We ran r²SCAN on CaCu4Cd2 (I4/mmm, #139) and found that its calculated density is 7.26 g/cm^3, its energy relative to competing phases is 118 meV atom⁻¹, its cohesive energy is 2.87 eV per atom and its electronic density of states at the Fermi level N(EF) is 0.37 per eV per atom.
We ran r²SCAN on Ag5CdSi (P4/mmm, #123) and found that its calculated density is 8.92 g/cm^3, its energy relative to competing phases is 120 meV atom⁻¹, its cohesive energy is 2.78 eV per atom and its electronic density of states at the Fermi level N(EF) is 0.32 per eV per atom.
We ran r2SCAN+rVV10 on B2 PdIn and found that its calculated density is 10.69 g/cm^3, its energy relative to competing phases is -7 meV atom⁻¹, its cohesive energy is 4.13 eV per atom and its electronic density of states at the Fermi level N(EF) is 0.31 per eV per atom.
We ran r²SCAN on In5ZrO6(OH)6 (P1, #1) and found that its calculated density is 5.80 g/cm^3, its cohesive energy is 4.46 eV per atom and its electronic density of states at the Fermi level N(EF) is 0.058 per eV per atom.
We ran r²SCAN on NaVO3 (Cc, #9) and found that its calculated density is 3.71 g/cm^3 and its cohesive energy is 5.29 eV per atom. When NaVO3 (β, metamunirite, Pnma) is measured, the density is 2.92 g/cm³ (calculated from unit cell, X-ray).
We ran r2SCAN+rVV10 on BaSr2AlP3 (Cmce, #64) and found that its calculated density is 3.69 g/cm^3, its energy relative to competing phases is 24 meV atom⁻¹ and its cohesive energy is 4.16 eV per atom.
When CdZn2As2 (I4_1/acd, #142) is calculated with r²SCAN, the calculated density is 5.92 g/cm^3, the energy relative to competing phases is 24 meV atom⁻¹ and the cohesive energy is 2.13 eV per atom.
We ran r²SCAN on Y2GeSe (R-3m, #166) and found that its calculated density is 5.45 g/cm^3, its energy relative to competing phases is 17 meV atom⁻¹, its cohesive energy is 5.29 eV per atom and its electronic density of states at the Fermi level N(EF) is 0.13 per eV per atom.
We ran r²SCAN on NpTa3B4O16 (C222) and found that its calculated density is 8.08 g/cm^3, its energy relative to competing phases is 55 meV atom⁻¹ and its cohesive energy is 6.99 eV per atom.
When Zn3BeSe4 (P-43m, #215) is calculated with r2SCAN+rVV10, the calculated density is 5.15 g/cm^3, the energy relative to competing phases is 16 meV atom⁻¹ and the cohesive energy is 3.31 eV per atom.
When NaBeN (R3m) is calculated with vdW-DF3-opt2, the calculated density is 2.39 g/cm^3 and the energy relative to competing phases is 128 meV atom⁻¹.
When PtSnS4 (P-3m1, #164) is calculated with r2SCAN+rVV10, the calculated density is 5.84 g/cm^3, the energy relative to competing phases is 33 meV atom⁻¹ and the cohesive energy is 4.12 eV per atom.
When CuHgZnGaTe4 (I-4, #82) is calculated with r²SCAN, the calculated density is 6.40 g/cm^3 and the cohesive energy is 2.57 eV per atom.
We ran r²SCAN on MgHg2 (P4/nmm, #129) and found that its calculated density is 10.37 g/cm^3, its energy relative to competing phases is 56 meV atom⁻¹, its cohesive energy is 0.97 eV per atom and its electronic density of states at the Fermi level N(EF) is 0.30 per eV per atom.
When Be3Ge2O7 (P21) is calculated with r²SCAN, the calculated density is 4.05 g/cm^3, the energy relative to competing phases is 95 meV atom⁻¹ and the cohesive energy is 5.57 eV per atom.
We ran r²SCAN on Si2Te3 (C2/m, #12) and found that its calculated density is 3.94 g/cm^3, its energy relative to competing phases is 27 meV atom⁻¹ and its cohesive energy is 3.33 eV per atom. When Si2Te3 (P-31c) is measured, the density is 4.39 g/cm³.